Simulation summary

We ran optB88-vdW//rev-vdW-DF2 on the reaction SiH3N(CH3)2* → SiH2N(CH3)2* + H* on Si-terminated NbSi2(10-12) precovered with 3.9 N(CH3)2 per nm² (1.53 nm² cell) (remark: the same calculation in rev-vdW-DF2 missed its lab check on clean surfaces' barriers; the layer rearranges into a higher form than its reference, and a lower one may exist; getting through the layer probably has a higher barrier; no saddle, as the path falls straight to the products) and found that its energy of the proposed path's top relative to the gas-phase reactant is -0.33 eV.

When the reaction Mo((CH3)3CN)2Cl2* → Mo((CH3)3CN)2Cl* + Cl* on Mo(110) precovered with 9.1 NH per nm² (in-plane cell area 1.75 nm²) is calculated with RPBE//rev-vdW-DF2 (remark: the layer has a lower arrangement that the search missed; the barrier may be far too high, as the path may not begin at the reactant's lowest pose; no saddle was found on the path), the energy of the proposed path's top relative to the gas-phase reactant is 0.79 eV.